- Rb₂Au₂I₃Cl₃ [#1]: revTPSS directional harmonic mean hole mass ⟨1/mh*⟩⁻¹ 0.196 m_e
- MgCd₂ZnO₄ [#38]: DFT-PBEsol directional harmonic mean hole mass ⟨1/mh*⟩⁻¹ 0.349 m_e
- Sn4S3Se5 [Pm], sheet, 2 layers: r2SCAN+D3(BJ) directional harmonic mean hole mass ⟨1/mh*⟩⁻¹ 0.330 m_e
- Pb₄S₂SeTe [#160]: DFT-PBE (remark: doubtful) directional harmonic mean hole mass ⟨1/mh*⟩⁻¹ 0.145 m_e